| crystal | symmetry | case | method | remark | result |
|---|---|---|---|---|---|
| monoclinic HfO2 | P21/c | Be on Hf's site, charge -1, spin 1/2, about C1 symmetry, nucleus: O with 3 Hf at 2.11 to 2.24 Å and 1 O at 2.19 Å, with the most spin | HSE06 hybrid DFT | this charge is never the stable one | isotropic ¹⁷O hyperfine constant A_iso -38.6 MHz; electron–nuclear dipolar coupling constant T for ¹⁷O (A∥ = A_iso + 2T) -104 MHz; C_Q(¹⁷O) -10.8 MHz; asymmetry parameter η 0.09; net spin within the atom's Voronoi cell 0.662 electrons; local s-channel spin population (PAW-sphere projection) 0.010 electrons |
| beta-Ga2O3 | - | Mg at the Ga position complexed with Al at the Ga position (Mg_Ga–Al_Ga), charge +1, spin 1, on the Ga site with 6 O at a mean 2.00 Å and the Ga site with 6 O at a mean 2.00 Å, about C1 symmetry, nucleus: O with 2 Ga at 1.86 to 1.87 Å and 1 Al at 1.88 Å, 5.12 Å from the atom with the most spin | r2SCAN on HSE06 geometries | in a test radical the isotropic part was over 25% off the all-electron value | isotropic ¹⁷O hyperfine constant A_iso -7.18 MHz; electron–nuclear dipolar coupling constant T for ¹⁷O (A∥ = A_iso + 2T) -7.19 MHz |
| monoclinic ZrO2 | P21/c | vacant O site complexed with Al at the Zr position (Va_O–Al_Zr), charge +2, spin 1/2, on the O site with 3 Zr at a mean 2.09 Å, about C1 symmetry, nucleus: O with 1 Al at 1.86 Å and 1 Zr at 2.15 Å, with the most spin | r2SCAN on HSE06 geometries | in a test radical the isotropic part was over 25% off the all-electron value | isotropic ¹⁷O hyperfine constant A_iso -96.4 MHz; electron–nuclear dipolar coupling constant T for ¹⁷O (A∥ = A_iso + 2T) -117 MHz |
| alpha-quartz SiO2 | - | Na interstitial complexed with Sn at the Si position (Na_i–Sn_Si), charge 0, spin 1/2, about C1 symmetry, nucleus: O with 2 Si at 1.61 to 1.62 Å, 3.46 Å from the atom with the most spin | r2SCAN on HSE06 geometries | in a test radical the isotropic part was over 25% off the all-electron value | isotropic ¹⁷O hyperfine constant A_iso -16.7 MHz; electron–nuclear dipolar coupling constant T for ¹⁷O (A∥ = A_iso + 2T) -2.00 MHz |
| ordered Hf0.5Zr0.5O2 | Pc | H interstitial complexed with W at the Hf position (H_i–W_Hf), polar orthorhombic phase, Hf and Zr in alternate (001) planes, charge -2, spin 1/2, about C1 symmetry, nucleus: O with 2 Zr at 2.03 to 2.15 Å and 1 Hf at 2.12 Å, 3.25 Å from the atom with the most spin | HSE06 hybrid DFT | - | isotropic ¹⁷O hyperfine constant A_iso -6.35 MHz; electron–nuclear dipolar coupling constant T for ¹⁷O (A∥ = A_iso + 2T) -1.52 MHz; C_Q(¹⁷O) 1.85 MHz; asymmetry parameter η 0.59; net spin within the atom's Voronoi cell 0.014 electrons; local s-channel spin population (PAW-sphere projection) 0.001 electrons |
| sapphire (Al2O3) | - | Mg at the Al position complexed with Ga at the Al position (Mg_Al–Ga_Al), charge 0, spin 1/2, about C1 symmetry, nucleus: O with 3 Al at 1.86 to 1.95 Å and 1 Ga at 2.08 Å, 2.54 Å from the atom with the most spin | HSE06 hybrid DFT | - | isotropic ¹⁷O hyperfine constant A_iso -7.06 MHz; electron–nuclear dipolar coupling constant T for ¹⁷O (A∥ = A_iso + 2T) -9.13 MHz; C_Q(¹⁷O) 2.61 MHz; asymmetry parameter η 0.54; net spin within the atom's Voronoi cell 0.050 electrons; local s-channel spin population (PAW-sphere projection) 0.001 electrons |
| zircon-type HfSiO4 | - | Si on the Hf site complexed with La at the Hf position (Si_Hf–La_Hf), charge -2, spin 1/2, about C1 symmetry, nucleus: O with 1 Si at 1.63 Å and 1 Hf at 2.09 Å, 2.2 Å from the atom with the most spin | HSE06 hybrid DFT | - | isotropic ¹⁷O hyperfine constant A_iso -43.5 MHz; electron–nuclear dipolar coupling constant T for ¹⁷O (A∥ = A_iso + 2T) -8.31 MHz; net spin within the atom's Voronoi cell 0.056 electrons; local s-channel spin population (PAW-sphere projection) 0.005 electrons; spin-up minus spin-down p occupation in the atom's PAW sphere 0.038 electrons |
| rutile GeO2 | P42/mnm | Al on Ge's site next to a vacancy of O, charge 0, spin 1/2, about C2v symmetry, nucleus: O with 3 Ge at 1.88 to 1.90 Å, 1.9 Å from the atom with the most spin, mean of 4 alike | HSE06 hybrid DFT | this charge is never the stable one | isotropic ¹⁷O hyperfine constant A_iso -48.5 MHz; electron–nuclear dipolar coupling constant T for ¹⁷O (A∥ = A_iso + 2T) -4.91 MHz; C_Q(¹⁷O) 8.03 MHz; asymmetry parameter η 0.22; net spin within the atom's Voronoi cell 0.039 electrons; local s-channel spin population (PAW-sphere projection) 0.005 electrons |